DFT results

* Co(0001) (clean surface), C atom (in C7H10Pt; bonded to H and 2 C; one of 2 alike) of reacted Pt(MeCp)Me3 (split into C7H10Pt (on Co) and 2 × CH3 (on Co)), adsorbed at an areal density of 1.19/nm²: RPBE ΔSCF on r²SCAN+rVV10 geometries (remark: its lab check passed, but had no case like this; other products may be lower) core-level C 1s binding energy (from the Fermi level, calibrated to one measured line) 283.70 eV
* pristine Si(001)(2×1), band of the Ge-Si stretch of SiH2 bonded to Ge and Si (mixed with the rock of SiH2 bonded to Ge and Si; rock of SiH3 bonded to Si; 2 modes per cell) at the reacting site after the step Si2H6(g) → Si2H5* + H* (at neighbouring atoms of two dimers in one row (bare Si and bare Ge)), simulation cell of 2.4 nm²: rev-vdW-DF2 (remark: the product may have lower forms) mean length of the stretching bonds 2.389 Å
* gas-phase dissociation GeMe3(NEt2)⁺ → GeMe3 + NEt2⁺ (rearranged): ωB97M-V//ωB97X-D3(BJ) (remark: not checked against measurements) dissociation energy at 0 K 1.20 eV
* amorphous Si3N4, surface groups: 4.3 NH2/nm² + 4.3 NH/nm², reaction [CHO2]* + MoO2Cl2 → Cl* + [CHO2]MoO2Cl at a full inhibitor layer of HCOOH (bound by HCOOH + NH2* → CHO2* + NH3; 4.3 per nm²), less one molecule per cell,, 1.16 nm² slab cell, gas phase at 10 Pa: transition-state theory on ωB97M-V//r²SCAN+rVV10 (remark: not checked against measurements; an unconfirmed saddle; its edge-sharing tetrahedra may be unusually reactive; one patch of a glass that a learned potential made; the separated products may be too high; the slab has a lower form; with estimated vibrations) log10 of the net rate per site in s⁻¹, ignoring competing reactions (250 °C) -5.6, log10 of the net rate per site in s⁻¹, ignoring competing reactions (400 °C) -4.3, log10 of the net rate per site in s⁻¹, ignoring competing reactions (550 °C) -3.4
* clean C54-TiSi2(001) slab, surface Ti atom (bonded to H and 8 Si; level with the adsorbate-free surface's top heavy atom) beside intact adsorbed trisilylamine, adsorbed at an areal density of 0.64/nm²: r²SCAN ΔSCF on r²SCAN+rVV10 geometries (remark: its lab check passed, but had no case like this; the thin slab distorts; the surface is metastable, as it has a lower form; its calibration, in a metal, may not carry over; at best metastable, as a reacted form is lower; a bond of the surface opens) core-level Ti 2p3/2 binding energy (from the Fermi level, calibrated to one measured line) 453.68 eV
* Sc + W system (two neutral atoms in free space), lowest-lying state found, unrestricted orbitals: scalar-relativistic ωB97M-V (remark: unlike r2SCAN's) net number of unpaired spins (1.6 Å apart) 3
* TiN(001)/a-Al2O3/TiN(001) stack with 5.2 extra O atoms per nm², Ti atom (bonded to 2 O at 1.87 to 2.19 Å and 4 N at 2.05 to 2.21 Å; bonded to the added O; in the electrode's outer plane) at O on N's site (in the electrode's outer plane) in a stack: r²SCAN ΔSCF (remark: atoms' shifts narrowly missed their lab check; one small model of the interface; the stack has a lower, rebuilt form) core-level Ti 2p binding-energy shift (relative to the same atom without the defect) 0.01 eV
* gas-phase dissociative ionization e⁻ + Nb(NtBu)Cl3 → NbCl3 + NtBu⁺ (rearranged) + 2 e⁻: PBE0-D3(BJ)//ωB97X-D3(BJ) (remark: not checked against measurements; the double hybrid and the other functionals disagree) thermochemical threshold energy at 0 K 11.41 eV